Computed values

| Compound | Case | Method | Remark | C_Q (e²qQ/h) of ⁶⁷Zn [MHz] | Quadrupolar asymmetry parameter η$_{Q}$ |
|---|---|---|---|---|---|
| amorphous Ga-Zn oxide (Ga:Zn = 2:1) | Zn atom (with a share of the trapped electrons; neighbours O at 1.95, 1.96 and 2.04 Å; nearest metal Ga at 2.33 Å; 3.9 Å from the defect) at interstitial H (charge -1; as a hydroxyl; nearest metals Zn at 2.3 Å, Ga at 2.4 Å, Zn at 2.9 Å, Ga at 2.9 Å and Ga at 3.1 Å) | HSE06 on r2SCAN geometries | such values missed their lab check; a learned potential made the glass; metals trap two of the electrons; includes a lasting rearrangement of the glass | 21.7 | 0.19 |